First-principles data

We ran r²SCAN+rVV10 with HSE06 band edges on double perovskite Ca3WO6(10-1) on a cubic Si(100) substrate, coincidence cell 3 and found that its barrier height for holes going from Ca3WO6 to Si is -3.44 eV and its barrier height for electrons going from Si to Ca3WO6 is 0.0641 eV. We ran r²SCAN+rVV10 on a hexagonal Ti(10-10)/tetragonal CuBSe2(110) junction and found that its closest atomic contact across the interface is 2.14 Å and its dipole-induced potential shift at the interface is -0.457 eV. When the BaHf/a-HfO2 interface is calculated with r2SCAN (remark: a learned potential made the glass), the work function of the separated electrode is 2.46 eV and the ideal work of separation with unrelaxed surfaces is 2.40 J/m². We ran r²SCAN+rVV10 with HSE06 band edges on cubic SrO(100) on a cubic KMgF3(100) substrate and found that its barrier height for holes going from SrO to KMgF3 is 3.75 eV and its barrier height for electrons going from KMgF3 to SrO is -1.27 eV. We ran r²SCAN+rVV10 with HSE06 band edges on cubic SrO(100) on a cubic CsPbCl3(100) substrate and found that its barrier height for holes going from SrO to CsPbCl3 is -0.724 eV and its barrier height for electrons going from CsPbCl3 to SrO is 2.50 eV. When a fcc Au(111)/rhombohedral ZnPdF6(0001) junction is calculated with r²SCAN+rVV10 (remark: this method failed a lab check: work of separation), the interfacial work of separation is 0.771 J/m². When wurtzite-derived Mg2PN3(100) on a tetragonal SnO2(101) substrate is calculated with r²SCAN+rVV10 with HSE06 band edges, the barrier height for holes going from Mg2PN3 to SnO2 is 1.01 eV and the barrier height for electrons going from SnO2 to Mg2PN3 is 3.30 eV. When R-3m RbLuO2(10-14) on C2221 Y3TaO7(110) is calculated with r²SCAN+rVV10, the interfacial work of separation is 1.23 J/m², the closest atomic contact across the interface is 2.18 Å and the dipole-induced potential shift at the interface is -2.28 eV. We ran r²SCAN+rVV10 on Ir(100)/1L-MoTe2 and found that its work of separation without relaxation is 1.78 J/m², its interlayer distance is 2.44 Å, its WF of the contact is 5.75 eV and its vacuum level shift on adding the 2D layer is -1.38 eV. We ran r²SCAN+rVV10 on a rock-salt HoAs(100)/fcc Pt(100) junction and found that its interfacial work of separation is 3.23 J/m², its closest atomic contact across the interface is 2.41 Å and its CPD is -1.74 eV. When a c-BN(110)/orthorhombic Bi2S3(100) junction is calculated with r²SCAN+rVV10, the interfacial work of separation is 0.438 J/m², the closest atomic contact across the interface is 2.07 Å and the dipole-induced potential shift at the interface is 0.823 eV. We ran r²SCAN+rVV10 with HSE06 band edges on hexagonal MoS2(0001) on a half-Heusler VFeSb(110) substrate and found that its barrier height for holes going from MoS2 to VFeSb is 0.0469 eV and its barrier height for electrons going from VFeSb to MoS2 is 0.0482 eV. We ran r²SCAN+rVV10 on a tetragonal BaZrN2(001)/cubic ZnAl2O4(100) junction and found that its closest atomic contact across the interface is 1.87 Å and its dipole-induced potential shift at the interface is -3.65 eV. We ran r²SCAN+rVV10 on a hexagonal Re(10-11)/orthorhombic InGaN2(010) [wurtzite (10-10)] junction (remark: this method failed a lab check: work of separation) and found that its interfacial work of separation is 3.13 J/m². We ran r²SCAN+rVV10 with HSE06 band edges on orthorhombic Si2N2O(110) on a trirutile Bi2MgO6(101) substrate, coincidence cell 2 and found that its barrier height for holes going from Si2N2O to Bi2MgO6 is -0.676 eV and its barrier height for electrons going from Bi2MgO6 to Si2N2O is 4.91 eV. When scandium tellurate (P321) is calculated with r2SCAN, the volumetric mass density is 4.88 g cm⁻³, the formation energy with respect to competing phases is -77 meV per atom and the cohesion energy is 5.74 eV atom⁻¹. When a stack with a mixed oxide of cerium (50%) and lanthanum (50%) between amorphous SiO2 and amorphous HfO2 is calculated with r2SCAN (remark: a learned potential made the glass), the gate threshold voltage shift is -0.572 V and the additional thickness is 2.98 Å. We ran r²SCAN+rVV10 with HSE06 band edges on P63/mmc Ti(0001) on I41/amd TaBO4(110) (remark: this method failed a lab check: a barrier's change between two metals on one substrate) and found that its φBn is 0.858 eV and its φBp is 4.44 eV. We ran r²SCAN+rVV10 on a CsCl-type TbZn(110)/cubic TiW(110) [bcc (110)] junction and found that its interfacial work of separation is 3.09 J/m², its closest atomic contact across the interface is 2.72 Å and its CPD is -1.09 eV. When the interface of In0.125Al0.375Ga0.5As with AlAs on a (001) AlAs substrate is calculated with HSE06 with spin–orbit coupling, the barrier height for electrons going from In0.125Al0.375Ga0.5As to AlAs is -0.115 eV, the barrier height for holes going from In0.125Al0.375Ga0.5As to AlAs is 0.437 eV, the theoretical energy gap of In0.125Al0.375Ga0.5As is 1.67 eV and the theoretical energy gap of AlAs is 1.99 eV. We ran r²SCAN+rVV10 with HSE06 band edges on tetragonal CdZnTe2(100) [zincblende (110)] on a trigonal BaMg2P2(0001) substrate, coincidence cell 3 and found that its barrier height for holes going from CdZnTe2 to BaMg2P2 is 0.325 eV and its barrier height for electrons going from BaMg2P2 to CdZnTe2 is 0.0975 eV. When a tetragonal Sr2TiO4(001)/tetragonal SnO2(100) junction is calculated with r²SCAN+rVV10, the interfacial work of separation is 0.941 J/m², the closest atomic contact across the interface is 1.94 Å and the dipole-induced potential shift at the interface is -2.43 eV. When R3m InSe(0001) on R3m MoS2(0001) is calculated with r²SCAN+rVV10, the interfacial work of separation is 0.244 J/m², the closest atomic contact across the interface is 3.44 Å and the dipole-induced potential shift at the interface is 0.0318 eV. We ran r²SCAN+rVV10 on a rhombohedral B6As(01-12)/tetragonal CuAlS2(101) junction and found that its interfacial work of separation is 1.72 J/m², its closest atomic contact across the interface is 1.84 Å and its dipole-induced potential shift at the interface is -0.147 eV. When Sc6Os7Al16 (Fm-3m) is calculated with r2SCAN, the volumetric mass density is 7.18 g cm⁻³, the formation energy with respect to competing phases is 3 meV per atom, the cohesion energy is 5.43 eV atom⁻¹ and the D(EF) is 0.44 per eV per atom. We ran r²SCAN+rVV10 on a cubic Fe(110)/cubic K2SiF6(110) junction (remark: this method failed a lab check: work of separation) and found that its interfacial work of separation is 0.452 J/m². When a rhombohedral LiRhO2(0001)/perovskite YCrO3(110) junction is calculated with r²SCAN+rVV10, the interfacial work of separation is 1.37 J/m², the closest atomic contact across the interface is 1.86 Å and the dipole-induced potential shift at the interface is -0.219 eV. We ran r²SCAN+rVV10 on an AuCu3-type TmIn3(110)/orthorhombic TiGe2(010) junction and found that its interfacial work of separation is 1.85 J/m², its closest atomic contact across the interface is 2.76 Å and its CPD is -1.17 eV. When a cubic ZnSe(110)/cubic Si(110) junction is calculated with r²SCAN+rVV10, the interfacial work of separation is 1.99 J/m², the closest atomic contact across the interface is 2.33 Å and the dipole-induced potential shift at the interface is -0.322 eV. We ran r2SCAN on Pd6Au5As (Cmmm) and found that its volumetric mass density is 14.33 g cm⁻³, its formation energy with respect to competing phases is 5 meV per atom, its cohesion energy is 3.89 eV atom⁻¹ and its D(EF) is 0.35 per eV per atom. We ran r2SCAN on the NbSb/a-Al2O3 interface (remark: a learned potential made the glass) and found that its work function of the separated electrode is 4.51 eV and its ideal work of separation with unrelaxed surfaces is 0.354 J/m². When HfO2(011) (Pbca) on a monoclinic Nb2O5(100) substrate is calculated with r²SCAN+rVV10 with HSE06 band edges, the barrier height for holes going from HfO2 to Nb2O5 is 0.440 eV and the barrier height for electrons going from Nb2O5 to HfO2 is 2.34 eV.